Calculated properties

Q: What does PBEsol give for CrTi₄NbN₆ in P3̄m1?
A: The mean atomic volume is 9.3 Å^3/atom.

Q: What does LDA give for AgIn4 in P-6m2 (remark: without LO-TO splitting)?
A: The maximum zone-center phonon frequency (no LO-TO splitting) is 157 cm^-1.

Task: estimate the r2SCAN result for AgFeO2 in R-3m.
Answer: magnetic moment per atom 0.63 μB per atom

Q: What does LDA give for Pd₄AuAgSn₄ in Pm?
A: The mean atomic volume is 18.6 Å^3/atom.

Q: What does SevenNet-0 (machine-learned potential) give for MoV₃O₈ in Cm (remark: without LO-TO splitting)?
A: The maximum zone-center phonon frequency (no LO-TO splitting) is 762 cm^-1.

Task: estimate the r2SCAN result for ordered Zr₀.₅Ti₀.₅Si₀.₅Ge₀.₅ in Pmmm (+3% uniaxial deformation along [001]).
Answer: N(E) within ~0.2 eV of E_F 0.416 states/eV per atom and average electron speed at the Fermi level 4.118 10⁵ m/s

Task: estimate the MACE-MPA-0+D3(BJ) (machine-learned potential) result for Sb₂SSeTe in R3m (+1.5% biaxial strain parallel to (0001), zero out-of-plane strain) (remark: without LO-TO splitting).
Answer: maximum zone-center phonon frequency (no LO-TO splitting) 226 cm^-1

Q: What does PBE give for Au₃Ag₂Cu₂In₂ in P3m1?
A: The N(E) within ~0.2 eV of E_F is 0.272 states/eV per atom.